First-principles data

Formula & Space group & Case & Method & Remark & Result \\
\hline
germanium disulfide & C2/m & Al$_{Ge}$ defect, 1 out of 12 & rVV10 & doubtful: it relaxed to a cell whose proportions differ from the given one's by over 8% & M$_{tot}$ per cell 0.834 μ_B; largest local magnetic moment (spin contribution) 0.081 μ_B \\
MnFeNi$_2$ (110) surface & P4/mmm & thickness t = 7.4 Å & PBE & - & magnetic moment 1.98 μ_B/atom \\